DFT results

orthorhombic CrS2 (space group #42); r2SCAN+D3(BJ); formation energy from the elements -0.71 eV atom⁻¹